formula & space group & functional & result \\
\hline
Ta$_{2}$Cr$_{3}$B$_{4}$ & P2$_{1}$/c & r²SCAN & electronic density of states N(E$_{F}$) with SO coupling 0.49 per eV per atom; atomisation energy per atom including spin-orbit effects 6.19 eV per atom \\
Li$_{2}$Pd$_{4}$HgPb & R-3m & r²SCAN & electronic density of states N(E$_{F}$) with SO coupling 0.42 per eV per atom \\
Hf2TaMn9 & R-3m & r²SCAN & electronic density of states N(E$_{F}$) with SO coupling 0.71 per eV per atom; atomisation energy per atom including spin-orbit effects 4.03 eV per atom \\
Nb$_{4}$NiBi$_{2}$ & I4/mcm & r²SCAN & electronic density of states N(E$_{F}$) with SO coupling 0.89 per eV per atom \\